First-principles data

## the reaction Ta(CH3O)5(NH2)* → Ta(CH3O)5* + NH2* on N-terminated ε-TaN(10-11)
harmonic transition-state theory on r2SCAN+rVV10//rev-vdW-DF2 results
remark: the same calculation in rev-vdW-DF2 missed its lab check on barriers
base-10 logarithm of the forward reaction rate constant in s⁻¹ at 200 °C: 10.0
base-10 logarithm of the forward reaction rate constant in s⁻¹ at 300 °C: 10.5
base-10 logarithm of the forward reaction rate constant in s⁻¹ at 400 °C: 10.9
log10 of the site-normalized backward rate constant in s⁻¹ at unit coverages, 300 °C: -9.4

## cubic BAs, boron monovacancy neighboring beryllium substituting for boron, most stable geometry for each charge state
HSEsol results
remark: the spin is unsure; not checked against measurements
lowest eigenvalue of the elastic dipole tensor in charge state -1, with the Fermi level at the VBM (positive for lattice expansion): -12.7 eV
intermediate principal value of the elastic dipole tensor (positive = expansive) for charge state -1, Fermi level at the VBM: 3.3 eV
largest eigenvalue of the defect force-dipole tensor at charge -1, with the Fermi level at the valence band edge (positive when the defect expands the lattice): 13.6 eV